7-cation-layer free-standing (0001) slab of hexagonal wurtzite ZnO (P63mc), 2×2 cell, with 2 × (OH⁻ added on the positive face and H⁺ added on the negative face), doped with 2 N for O and 1 O vacancy per 36 Å² cell, dopants in the outermost cation layer at the polarization's negative face
functional: r²SCAN+rVV10
remark: not checked against measurements
mean number of cations bound to NH: 3
mean bond length of NH: 1.91 Å
mean Bader charge of NH: -0.99 e
shortest distance from O vacancy to N: 3.21 Å
shortest distance from N to N: 3.17 Å
mean change in the bond vectors far from the dopants: 0.00 Å

adsorbate-free Co(0001), O atom (bonded to H and C) of intact adsorbed tBuCOOH, 1.19 nm⁻² coverage
functional: PBEsol ΔSCF on r²SCAN+rVV10 geometries
remark: not checked against measurements
core-level O 1s binding-energy shift (relative to O bonded to H and C in gaseous tBuCOOH, after adding the adsorbate-free surface's work function): -1.21 eV

diamond cubic Si, S_Si–Pt_Si, total spin moment of 1 μB in the -1 charge state and 0 μB in the -2 charge state, with a metastable structure in the -1 charge state
functional: HISS
remark: it has rearranged away from the named sites; one charge is never the lowest (negative U); such barriers missed their lab check, and real ones can be far lower
classical capture barrier from the configuration-coordinate curves (electron capture at charge -1): 0.35 eV

pristine β-Si3N4(0001), F atom (in CF2; bonded to C; one of 2 alike) of reacted CF4 (split into CF2 (on N) and 2 × F (on Si)), 0.67 nm⁻² coverage
functional: r²SCAN on r²SCAN+rVV10 geometries
remark: the surface is metastable, as it has a lower form; other products may be lower
Bader charge of F (ground state): -0.65 e
Bader charge of F (with the core hole, counting its charge): 0.08 e
adsorbate's gain of Bader electrons with the core hole (which overstates the charge transfer): 0.41

HfSiO4 (space group I41/amd), B on Si's site next to a vacancy of O, charge +1, Cs symmetry
functional: PBEsol at r²SCAN's lattice
mean distance from B to 3 O neighbours (for the defect's B): 1.392 Å

a-In–Ga–Zn–O with cation ratio In:Ga:Zn = 1:1:2, O atom (bonded to 3 In and 1 Zn; 3.96 Å from the defect) at an O vacancy with one H 3.7 Å away (charge -1; as H on metal; the missing O was bonded to 2 Ga and 1 Zn; the metals nearest to the vacant site are Zn at 1.4 Å, In at 1.9 Å, Zn at 2.3 Å, Ga at 3.0 Å and Zn at 3.3 Å)
functional: r2SCAN meta-GGA
remark: such values missed their lab check; a learned potential made the glass; metals trap two of the electrons, and in HSE06 such forms are almost never as stable as charge +1
quadrupole coupling C_Q of ¹⁷O: -1.73 MHz
field-gradient asymmetry η: 0.88

the gas-phase oxidative addition Ru(CO)4 + H2S → RuH(SH)(CO)4
functional: transition-state theory with Eckart tunneling on r²SCAN-D4//ωB97X-D3(BJ)
remark: the same calculation in ωB97M-V missed its lab check on rates; overstated, as the saddle lies below the reactants; may be far slower at low pressure
log10 of the rate constant in cm³ molecule⁻¹ s⁻¹ (100 °C, high-pressure limit): -9.5
log10 of the rate constant in cm³ molecule⁻¹ s⁻¹ (200 °C, high-pressure limit): -9.9
log10 of the rate constant in cm³ molecule⁻¹ s⁻¹ (300 °C, high-pressure limit): -10.4
log10 of the rate constant in cm³ molecule⁻¹ s⁻¹ (400 °C, high-pressure limit): -10.8

oxidative addition [Rh(Me-amd)(CO)2] + CH3OH → [RhH(Me-amd)(CH3O)(CO)2] in the gas phase, Me-amd: N,N'-dimethylacetamidinate
functional: r²SCAN-D4//ωB97X-D3(BJ)
remark: the same calculation in ωB97M-V missed its lab check on transition metals' reaction enthalpies; a species has a lower, rearranged form
reaction enthalpy at 298 K: 57.6 kJ/mol

non-crystalline HfO2 layer over a non-crystalline Al2O3 underlayer, O atom (bonded to 3 Al at 1.78 to 1.93 Å; 4.3 Å from the defect's centre; 5.1 Å into the amorphous Al2O3 from the other interface) at an O vacancy (charge +2; 4.2 Å into the amorphous Al2O3 from the interface) in a stack
functional: r²SCAN ΔSCF on HSE06 geometries
remark: atoms' shifts narrowly missed their lab check; one small model of the interface; includes a wider rearrangement of the stack
core-level O 1s binding-energy shift (relative to the same atom without the defect): 1.80 eV

amorphous In-Zn-O with In:Zn = 1:2, In atom (bonded to 6 O at 2.12 to 2.26 Å), pristine, quenched model 7
functional: r²SCAN with semicore states
remark: such values missed their lab check, which had only other elements; a learned potential made the glass
quadrupole coupling C_Q of ¹¹⁵In: -183 MHz

bare TiN(100), reaction RuCp2 → Ru(C5H5)* + C5H5* (dissociative adsorption), 1.16 nm² cell
functional: rev-vdW-DF2//r²SCAN+rVV10
remark: r2SCAN+rVV10 missed its lab check on barriers; a barrierless path may exist; a higher saddle may lie on the way; the saddle covers only a later part of the step; the saddle covers only part of the step
reverse barrier: 0.28 eV

alpha-quartz SiO2, S_O–F_O, charge 0, spin 1/2, about C1 symmetry, nucleus: F with 1 Si at 1.58 Å, part of the defect, 2.88 Å from the atom with the most spin
functional: HSE06 hybrid DFT
remark: this charge is never the stable one; in a test radical the isotropic part was over 25% off the all-electron value
isotropic ¹⁹F hyperfine coupling a: -2.71 MHz
axial ¹⁹F hyperfine coupling b (A∥ = a + 2b): 1.23 MHz

amorphous In-Ga-Zn oxide (In:Ga:Zn = 2:3:1), H atom (of a hydroxyl; nearest O at 0.972 and 2.21 Å; its O has Ga at 2.01 Å (which has 5 O), In at 2.18 Å (6 O), In at 2.38 Å (6 O)) at interstitial H (charge +1; as a hydroxyl; nearest metals Ga at 2.5 Å, In at 2.6 Å, In at 2.8 Å, In at 2.8 Å and In at 3.1 Å)
functional: r2SCAN meta-GGA
remark: such values missed their lab check, which had only other elements; a learned potential made the glass
quadrupole coupling C_Q of ²H: 0.276 MHz
field-gradient asymmetry η: 0.09

molybdenum carbide MoC (space group P-6m2), Zn_C
functional: r2SCAN meta-GGA
remark: not checked against measurements
solution energy (against bulk Zn and diamond): 5.81 eV

layered hexagonal GaN alloyed with Sr and Zr (4.17% and 4.17% of the cation sublattice, respectively), flat layers imposed, zero pressure, one Ga44Sr2Zr2N48 SQS
functional: r²SCAN+rVV10
remark: not checked against measurements
lattice constant a: 3.360 Å
lattice constant c: 4.724 Å

theta-Al2O3 (space group C2/m), Mg_Al–Mg_Al, charge 0, spin 1, on the Al site with 6 O at a mean 1.93 Å and the Al site with 6 O at a mean 1.93 Å, about Ci symmetry, nucleus: O with 2 Al at 1.71 to 1.73 Å and 1 Mg at 1.96 Å, 2.85 Å from the atom with the most spin, mean of 2 alike
functional: HSE06 hybrid DFT
net p spin on the atom (in its PAW sphere): 0.024 electrons

interstitial Fe in a-SiCN:H with 39 at.% H, ensemble mean over amorphous models, lowest-energy site in each
functional: PBEsol on r²SCAN geometries
remark: not checked against measurements; the glass is a bond-switching model; charge or spin leaves the guest in some cells; an electronic state is unsure; inside a band
transition level above valence band (+3/+2): -1.15 eV

wurtzite Al0.75Sc0.25N doped with Hf (6.25% of cation sites), charge-compensated by cation vacancies (2.08% of cation sites), (0001) epitaxial film, biaxial strain of +1%, alloy modelled by one Al32Sc12Hf3N48 SQS, spatially uniform P reversal passing through hexagonal BN-like layers
functional: DFT-LDA
remark: the same calculation in r2SCAN+rVV10 missed its lab check; real films switch at far lower fields
intrinsic coercive field from the path's steepest slope (forward): 12.8 MV/cm
intrinsic coercive field from the path's steepest slope (backward): 11.8 MV/cm

amorphous Hf2Si2O5N2, reaction Hf-N + H2 → Hf-H + H-N of one molecule with one Hf-N bond, mean over 3 typical bonds
functional: PBE0-D3(BJ) on r²SCAN+rVV10 geometries
remark: the same calculation in r2SCAN+rVV10 missed its lab check on reaction energies; a learned potential made the glass; the search is unsure in glasses with a metal; at some sites the attacked bond doesn't fully break; the product is barely a minimum; at some sites the search may have missed a lower form; at some sites it includes a lasting rearrangement of the glass
reaction energy (from the free gas and the empty glass, negative if favourable): 1.54 eV

layered hexagonal GaN alloyed with Zn and Si (16.7% and 16.7% of the cation sublattice, respectively), flat layers imposed, film constrained in plane to the (0001) net of the wurtzite phase, equibiaxial strain +2%, alloy modeled by one Ga32Zn8Si8N48 SQS
functional: HSE06 on r²SCAN+rVV10 geometries
remark: not checked against measurements
highest filled level relative to the wurtzite film's (aligned at the anions): 0.08 eV
lowest empty level relative to the wurtzite film's (aligned at the anions): 0.18 eV

thermal ALD of ScSi on Sc/Si-terminated ScSi(010) (axes c < a < b) from Sc(acac)3, then SiH3N(CH3)2, doses: 10 Pa for 2 s then 100 Pa for 10 s, with 5 s purges, acac: acetylacetonate
functional: a mean-field microkinetic model on optB88-vdW//rev-vdW-DF2 (worse than guessing on published processes)
remark: this model missed its lab check; the model has no silicide that is richer in Si; the precursor already loosens a ligand as it lands; the model has no sink for the precursor's carbon, so any that stays limits growth; no growth of ScSi, with solid C favoured; that may be false, as this functional puts deposition too far uphill
net Sc growth per cycle (100 °C): 0.00 atoms/nm²
net Sc growth per cycle (200 °C): 0.00 atoms/nm²
net Sc growth per cycle (300 °C): 0.00 atoms/nm²

Si dangling bond with two Si and one O back bonds near the Si(001)/HfO2 interface, 0.6 Å into the Si from interface 2, the lower (001) face of Si against HfO2, total charge 0, reaction: among the atoms of Si• + HF, a step that breaks Hf-F and O-Hf and forms Si-F
functional: HSE06 hybrid DFT
remark: one path at one site in one model; a more direct path may be much lower; not checked against measurements
energy of the transition state relative to the neutral dangling bond alone and HF in the gas: 0.07 eV

an As dangling bond (backed by two Ga and one As) near the interface of Al2O3 on As-terminated GaAs(001), 1.2 Å into the GaAs from interface 1, the upper As-terminated (001) face of GaAs against Al2O3, total charge 0, reaction: among the atoms of As• + HCl, a step that breaks Cl-H and forms As-H
functional: r²SCAN+rVV10 + transition-state theory with a kT/h prefactor
remark: one path at one site in one model; a more direct path may be much lower; not checked against measurements
log10 of the zero-point-corrected reverse rate per second (at 125 °C): -9.4
log10 of the zero-point-corrected reverse rate per second (at 400 °C): -0.1

reaction Al(C2H5)(Cp)* → Al(C2H5)* + (Cp)* on Al-terminated D023-ZrAl3(110)
functional: optB88-vdW//rev-vdW-DF2
remark: this method puts whole depositions too far uphill
reaction energy (each species adsorbed separately): -0.25 eV